Compound; Symmetry; System; Functional; Hole effective mass (harmonic mean over directions) [m0]; Strain-induced change in total energy [meV/atom]; Direction-averaged in-plane stress σip (positive for tension) [GPa]
Cd1 Pb3 S4; R3̄m; +2% biaxial strain in the (0001) plane; GGA-PBE; 0.329; 5.061; 1.634